## tetragonal titanium tantalum niobium nitride (TiTa₂Nb₂N₅) in I4/mmm, No. 139, V_N⁰ center (next to 1 Nb, 4 Ta and 1 Ti), 50-atom simulation cell
DFT-PBEsol results
mean outward displacement of first-shell atoms from the defect site: -0.109 Å
maximum change in position of a host atom: 0.131 Å

## trigonal lithium titanium sulfide (LiTi₃S₆) in P-3m1, No. 164
DFT (LDA) results
electronic DOS in a window of about ±0.4 eV centered on the Fermi energy: 0.362 states/eV per atom

## tetragonal ordered CuBr₀.₅Cl₀.₅ in P-4m2, No. 115
DFT (LDA) results
polycrystalline shear modulus in the Voigt-Reuss-Hill approximation: 10.32 GPa
Hill-averaged Young's modulus: 29.45 GPa
VRH Poisson's ratio: 0.426
speed of sound (longitudinal, polycrystalline): 3.962 km/s
isotropic aggregate V_S: 1.419 km/s
θ_D from elastic constants: 177.9 K

## monoclinic Ti₂CN (010) in C2/m, No. 12, thickness t = 6.0 Å
DFT-r2SCAN results
specific surface energy: 3.40 J m⁻²

## orthorhombic Ir₃Pt intermetallic in Pmmn, No. 59, Au_Pt center, with 25% gold
DFT-PBEsol results
electronic DOS in a window of about ±0.4 eV centered on the Fermi energy: 1.085 states/eV per atom

## orthorhombic La₃ScGe₄Si₄ in C222, No. 21
DFT-PBE results
mean separation ⟨d⟩ between scandium and its 12 closest neighbors: 3.162 Å

## orthorhombic ordered Ba₀.₅Sr₀.₅Zr₀.₅Ti₀.₅O₃ in Pmm2, No. 25
GW (G0W0@PBE) results
computed band-gap energy: 3.83 eV

## hexagonal ordered Hf₀.₅Zr₀.₅N in P-6m2, No. 187
DFT-PBE results
remark: doubtful: it includes the strain energy of another functional's geometry
enthalpy of formation: -1.70 eV atom⁻¹

## sinoite (disilicon dinitride oxide), V_N⁰ center, 40-atom simulation cell
DFT-PBEsol results
total spin magnetic moment of the cell: 1 μ_B
largest local spin magnetic moment μ_spin: 0.399 μ_B

## Pt3PdSi4 in Pm, neutral Pt vacancy (site 1 of 3), 32-atom cell, from the pure elements
DFT-PBE results
remark: doubtful: it includes the strain energy of another functional's geometry
E_f: 1.35 eV

## CsRbPbSnCl6 in P2/m
DFT-PBEsol results
density: 3.795 g cm⁻³
mean distance to the closest neighbouring atom: 2.921 Å
lattice parameter a: 7.669 Å
b: 5.627 Å
length of lattice vector c: 7.677 Å
lattice parameter β (conventional cell): 90.02 degrees

## hexagonal TiN (titanium nitride) in P6₃/mmc, No. 194, (10-10)-oriented surface, thickness t = 10.1 Å
DFT-PBE results
work function: 3.08 eV
experiment: TiN (Fm-3m): work function = 4.5 eV

## tetragonal Li₄BaSe₂I₂ in P4/mmm, No. 123, Cl_Se center, with 12.5% chlorine
DFT-PBE results
lattice parameter a: 4.819 Å
length of lattice vector c: 11.80 Å
average nearest-neighbor distance at the 4-coordinate dopant site: 2.604 Å
ΔV/V (per-atom volumes): -0.709 %

## hexagonal Nb₄C₂PS (11-20) in P-6m2, No. 187, thickness t = 5.0 Å
DFT-r2SCAN results
remark: doubtful: it includes the strain energy of another functional's geometry
specific surface energy: 2.15 J m⁻²

## MgHgZnTe3 in P3m1, neutral Hg vacancy, 24-atom cell, from the pure elements
WC results
remark: doubtful: it includes the strain energy of another functional's geometry
E_f: 1.78 eV

## cuprite (cuprous oxide), (111)-oriented surface, thickness t = 7.5 Å
DFT-PBE results
computed band-gap energy: 0.54 eV
experiment: bulk Cu2O (cubic, Pn-3m): band gap = 2.17 eV (298 K)